Task: estimate the RPBE result for cubic BaPbLaPO6 (F-43m).
Answer: formation energy -2.2 eV/atom

Q: What does PBE+D3(BJ) give for monoclinic HfZr2TaS8 (P2)?
A: The volume is 21 Å³/atom.

Task: estimate the PET-OMAD-S (machine-learned potential) result for Sn2GeSi (R3m).
Answer: lowest optical phonon at the zone centre (negative if imaginary) 42.79 cm⁻¹

Q: What does DFT-PBEsol give for a film, in (100) orientation, of MgZn2Te3 (t_film ≈ 11 Å, surface ∥ parent {110}_cubic, outermost Te → Se)?
A: The calculated band gap is 1.6 eV.

Q: What does PET-OMat-S (machine-learned potential) give for orthorhombic ZrTiPt2Si2 (100) (Pmn21) (5.8 Å slab)?
A: The surface energy is 2.1 J/m2.

Q: What does revPBE give for monoclinic Ti4CoIrNi2Si4 (Pm)?
A: The density of states within about 0.4 eV of the Fermi level is 0.702 states/eV per atom.

Q: What does DFT (LDA) give for the (010) surface of Ge2STe (Cm) (8.0 Å film)?
A: The ionization potential is 5.0 eV.

Task: estimate the PBE+D3(BJ) result for monoclinic PdTa2S4Se2 (Cm).
Answer: mean distance from Se to its 3 nearest neighbours 2.612 Å

Q: What does DFT-PBEsol give for a vanadium-on-W substitution in tetragonal WReO6 (P4/mmm) (1 of 4 replaced) (remark: doubtful)?
A: The substitution energy is 1.0 eV.

Q: What does DFT-PBE give for hexagonal Zr5AgSb3 (P63/mcm)?
A: The density of states within about 0.4 eV of the Fermi level is 0.658 states/eV per atom.

Q: What does DFT (LDA) give for a Ge-on-Sn substitution in chalcopyrite CdSnAs2 (1 of 8 replaced)?
A: The calculated gap between filled and empty levels is 0.000 eV.

Task: estimate the MS2 result for YAlSi (Cmcm).
Answer: density of states within about 0.4 eV of the Fermi level 0.283 states/eV per atom

Q: What does DFT (LDA) give for a 2D sheet of rhombohedral GeSb2Se2Te2 (R3m) (1-layer) (remark: doubtful)?
A: The ionization potential is 5.8 eV.

Q: What does PBE+D3(BJ) give for trigonal Al3NP2 (11-20) (P3m1) (3.6 Å slab) (remark: doubtful: it includes the strain energy of another functional's geometry)?
A: The surface energy is 0.7 J/m2.

Q: What does MACE-MPA-0 (machine-learned potential) give for rock-salt SrTe (110) (Fm-3m) (4.8 Å slab)?
A: The surface energy is 0.5 J/m2.

Q: What does MACE-MPA-0 (machine-learned potential) give for orthorhombic Pb2ZrTiO6 (010) (Amm2) (12.0 Å slab)?
A: The surface energy is 0.6 J/m2.

Task: estimate the DFT-PBE result for rhombohedral Pb2SeTe (11-20) (R-3m) (8.9 Å slab).
Answer: ionization potential 4.7 eV

Task: estimate the DFT-PBE result for a film, in (110) orientation, of MgTiAgTl (ca. 10 Å thick, outermost thallium exchanged for lead).
Answer: spin polarisation near the Fermi level -5.10 % and largest spin moment on one atom 0.733 μB

Task: estimate the DFT-PBEsol result for a film, in (001) orientation, of VC (ca. 8 Å thick, outermost vanadium exchanged for zirconium).
Answer: mean distance to the nearest neighbour 2.049 Å, height between the outermost atoms 7.386 Å and distance from a replaced site to the nearest atom of the rest of the film 2.103 Å

Q: What does HSE06@PBE give for the (001) surface of reidite (ZrSiO4) (I41/a) (8.0 Å film)?
A: The calculated smallest direct gap is 6.171 eV.

Task: estimate the optB88-vdW result for an In-on-Ga substitution (site 5 of 5) in triclinic Ga5AlSb6 (P1) (1 of 10 replaced) (remark: doubtful: it includes the strain energy of another functional's geometry).
Answer: substitution energy 0.2 eV

Q: What does DFT-r2SCAN give for orthorhombic FeSb2 (010) (Pnnm) (16.1 Å slab) (remark: doubtful)?
A: The work function is 4.8 eV.

Q: What does DFT-PBEsol give for a film, in (010) orientation, of ZrNi (slab thickness of about 15 Å)?
A: The density of states within about 0.2 eV of the Fermi level is 0.885 states/eV per atom.

Q: What does SevenNet-l3i5 (machine-learned potential) give for tetragonal Pd2Ni3 (110) (I4/mmm) (3.8 Å slab)?
A: The surface energy is 1.7 J/m2.